Calculated properties

intergranular diffusion of Ni along the Σ5 (210)[001] symmetrical tilt boundary in fcc Cu by GGA-PBEsol (remark: the same calculation in r2SCAN missed its lab check; may depend on the cell's width) => E_m of the substitutional Ni–Cu vacancy pair along [001] 0.47 eV